DFT results

| compound | space group | case | method | remark | result |
|---|---|---|---|---|---|
| cubic ScCo₂Pb | Fm-3m | - | r2SCAN meta-GGA | - | lowest zone-centre optic mode frequency (negative when imaginary) 151.0 1/cm |
| Ti2NbZn | I4/mmm | - | vdW-DF2 | - | N(E) within ~0.2 eV of EF 1.196 states/eV per atom; average Fermi velocity 2.480 10⁵ m/s |
| hexagonal RbAcS₂ | P6₃/mmc | - | HSE06 hybrid DFT | - | lowest zone-centre optic mode frequency (negative when imaginary) 27.70 1/cm |
| monoclinic Mg₂Si₂P₃Sb | C2 | - | r2SCAN meta-GGA | - | average electron effective mass 0.32 m0 |
| rhombohedral In₃GaSe₃S | R3m | - | HSE06+D3(BJ) | - | calculated bandgap energy 1.2 eV |
| tetragonal RuNiIr | I4mm | in the RuNiCu lattice | r2SCAN+rVV10 | - | N(E) within ~0.2 eV of EF 1.172 states/eV per atom; average Fermi velocity 4.185 10⁵ m/s; direction-averaged Drude plasma frequency 7.778 eV; ħω_p,ab 8.121 eV; ωp ∥ c 7.042 eV; mean ρ0 × λ over crystal directions 4.358 10⁻¹⁶ Ω m² |
| hexagonal Ni₆HfAl | P-6m2 | - | MACE-MPA-0 (machine-learned potential) | - | atomic volume 12 Å^3/atom |
| 1T-HfS2 | P-3m1 | +0.5% biaxial strain in the (0001) plane | PET-OMat-S+D3(BJ) (machine-learned potential) | - | atomic volume 22 Å^3/atom |
| rhombohedral LaYCoNiSe₆ | R3 | - | WC | doubtful: it includes the strain energy of another functional's geometry | La₂CoNiSe₆–Y₂CoNiSe₆ mixing energy (R-3 endmembers as reference) 10.11 meV/atom |
| trigonal Ti₂S | P-3m1 | - | HSE06 hybrid DFT | - | N(E) within ~0.2 eV of EF 0.299 states/eV per atom |
| tetragonal ScYN₂ | P4/nmm | - | vdW-DF | doubtful: it includes the strain energy of another functional's geometry | ΔEf -2.1 eV per atom |
| hexagonal MgZrAu₂ | P6₃/mmc | - | DFT (PBEsol) | - | incompressibility 128 GPa |
| orthorhombic InAl₃AsSb₃ | Amm2 | - | PET-OMat-S (machine-learned potential) | without LO-TO splitting | top zone-centre optical mode 327 1/cm |
| cubic Ba₂RhTaO₆ | Fm-3m | - | HSE06 hybrid DFT | - | incompressibility 182 GPa |
| La2GeMoO8 | I-4 | +1.6% biaxial strain in the (001) plane | HSE06 hybrid DFT | - | calculated bandgap energy 3.9 eV |
| rhombohedral MgGa₂GeO₆ | R3 | - | r2SCAN+D3(BJ) | - | atomic volume 10 Å^3/atom |
| cubic LiYAuIn | F-43m | in the LiYAuAl lattice | HSE06 hybrid DFT | - | calculated bandgap energy 0.4 eV |
| tetragonal TiPtHg | P4/nmm | +2.4% shear, axes [100] and [001] | r2SCAN meta-GGA | - | mean nearest-neighbour distance 2.736 Å; shortest Pt–neighbor distance in the first coordination shell 2.619 Å; longest center-to-vertex distance in the Pt coordination polyhedron 2.971 Å |
| Na2InGaSe4 | I-42m | - | PET-MAD-S 1.6 (machine-learned potential) | - | atomic volume 29 Å^3/atom |
| monoclinic CdHg₂ZnS₄ | Cm | uniaxial [100] strain of -1.5%, laterally clamped | Stillinger-Weber (force field) | - | lowest zone-centre optic mode frequency (negative when imaginary) 62.85 1/cm |
| Pt2IBr3 | P1 | - | r2SCAN+SOC | - | average electron effective mass 1.30 m0 |
| V4SiTe8 | F-43m | - | DFT-LDA | - | net magnetic moment μ 0.2 μB/atom |
| MgSc2Te4 | R-3m | - | BEEF-vdW | - | mh* (harmonic average over directions) 0.385 m0; Hill-averaged shear modulus GH 12.90 GPa; Young's modulus (Voigt–Reuss–Hill average) 31.11 GPa; single-crystal elastic constant C11 65.72 GPa; single-crystal elastic constant C12 14.24 GPa |
| Cs2LiAlCl6 | Fm-3m | +2.25% biaxial strain in the (111) plane, other dimensions held | vdW-DF-cx | - | lowest zone-centre optic mode frequency (negative when imaginary) 58.58 1/cm |